DD-PBE0 on HSE06 geometries run on GaInO₄Zn in P2/m, vacancy on the Ga sublattice, Ga and Zn ordered in rows, charge 0, spin 1/2, about C1 symmetry (remark: the state is in doubt) finished: net spin magnetization summed over all Ga sites = 0.00 electrons, net spin magnetization summed over all In sites = 0.01 electrons, net spin magnetization summed over all O sites = 0.98 electrons, net spin magnetization summed over all Zn sites = 0.01 electrons